Calculated properties

* a-InGaZnO4 at a low density of 4.75 g/cm³, In atom (bonded to 5 O; to 6 O without the defect; 2.94 Å from the defect) at interstitial H (charge -1; as a hydroxyl; nearest metals Zn at 2.4 Å, In at 2.7 Å, In at 2.8 Å, Zn at 2.9 Å and In at 2.9 Å): HSE06 on r2SCAN geometries (remark: such values missed their lab check, which had only other elements; a learned potential made the glass; metals trap two of the electrons, and in HSE06 such forms are almost never as stable as charge +1; includes a lasting rearrangement of the glass; the sign means little, as η is near 1) QCC C_Q for In-115 89 MHz